When W at the Ga position in 2H beta-GaSe (1 in 16) is calculated with r2SCAN+D3(BJ)-ATM (remark: doubtful: it includes the strain energy of another functional's geometry), the substitution energy is 4.04 eV.
When Re at the Bi position in α-Bi2Se3 (1 in 14) is calculated with SCAN+rVV10 (remark: doubtful: it includes the strain energy of another functional's geometry), the substitution energy is 2.26 eV.